Simulation summary

Heusler Ru2TiSn (Fm-3m) by r²SCAN+rVV10 → ρ 10.11 g/cc, energy above the convex hull of competing phases -145 meV per atom, cohesive energy Ec 6.11 eV atom⁻¹